Calculated properties

Q: What does ωB97X-D3(BJ) give for the gas-phase protonolysis SiH$_3$N(CH$_3$)$_2$ + H$_2$O$_2$ → SiH$_2$(N(CH$_3$)$_2$)(OOH) + H$_2$?
A: The entropy of activation at 298 K and 1 bar (singlet pathway, from separated reactants) is -164.2 J/(mol K) and the ΔE$_{ZPE}$ (singlet TS minus separated reactants) is -5.4 kJ/mol.

Q: What does DFT (r2SCAN) give for Zn on Al's site next to Zr on Al's site in wurtzite AlN (P63mc) (charge 0, atom: Zn with 4 N at 2.00 to 2.06 Å, part of the defect)?
A: The ground-state q$_{Bader}$(Zn) is 1.07 e.

Task: estimate the PBE0-D3(BJ)/SMD//B3LYP-D4 result for the aqueous cleavage of the W-O bond of WO2(OH)-OWO2OH (a cluster model of WO3) by F⁻ (no further explicit waters, etchant at 1 mol/L, a path on which the metal first binds the new group) (remark: this method missed its lab check; the metal has fewer neighbors than in many solids, so may react far more easily than its film; the metal may hold too few waters; with so few waters the barrier may be far off; ωB97M-V's barriers on metals are below measured ones; forms with a further bridge, which can be much lower, were left out).
Answer: largest free energy barrier at 25 °C measured from the reactants or any preceding minimum 26.0 kJ/mol and log10 of the pseudo-first-order Eyring rate constant per bond in s⁻¹ at 25 °C and 1 mol/L etchant 8.2

Q: What does B3LYP-D4/C-PCM with no outer waters give for the triply charged cation [Ir(C$_3$H$_4$N$_2$)(H$_2$O)$_5$]³⁺ in water (octahedral, singlet, ligand bound by 1 ring N, protonated at ring N; ligand, in any protonation state: pyrazole)?
A: The length of the bond between Ir and the ring N of the ligand is 2.015 Å, the shortest Ir–O(aqua) bond length is 2.061 Å and the longest Ir–O(H2O) bond is 2.096 Å.

Task: estimate the r2SCAN+rVV10 result for lead-site silicon in B1 PbS.
Answer: nearest-neighbor Si-S distance (charge state +2) 2.13 Å and off-center displacement of Si (charge state +2) 0.81 Å

Task: estimate the PW6B95-D3(BJ)//ωB97X-D3(BJ) result for the product complex of the gas-phase protolysis Pt(NH2)2F4 + NH3 → Pt(NH2)3F3 + HF (singlet) (remark: not checked against measurements; spin-contaminated; a species has a lower, rearranged form).
Answer: 298 K enthalpy referenced to the isolated reactants -88.5 kJ/mol

Task: estimate the DFT (r2SCAN) result for a Zn atom (neighbours O at 1.93, 1.99 and 2.02 Å; H at 1.68 Å; nearest metal In at 3.09 Å; 1.68 Å from the defect) at an O vacancy holding one H (charge -1; as H on metal; the missing O was bonded to 2 In and 2 Zn; nearest metals Zn at 1.9 Å, In at 2.1 Å, Zn at 2.7 Å, In at 3.0 Å and Ga at 3.2 Å) in amorphous phase of In-Ga-Zn-O with 1:1:2 cation stoichiometry (remark: not checked against measurements; a learned potential made the glass; metals trap two of the electrons, and in HSE06 such forms are almost never as stable as charge +1; without the cell's charged background, about 0.2 eV higher per unit of positive charge; with the core hole its sign may differ).
Answer: Zn 1s XPS binding energy shift (initial-state approximation) referenced to the mean of all Zn sites in the defect-free film 0.94 eV and change in the atom's initial-state Zn 1s binding energy on introducing the defect 0.81 eV

Task: estimate the r2SCAN+rVV10//rev-vdW-DF2 result for the reaction Al(C2H5)(hfac)* → Al(hfac)* + C2H5* on Al/Cu-terminated η2-CuAl(001) (axes b < c < a) (hfac: hexafluoroacetylacetonate) (remark: this method puts whole depositions too far uphill).
Answer: Δ$_r$E for separately adsorbed species 0.78 eV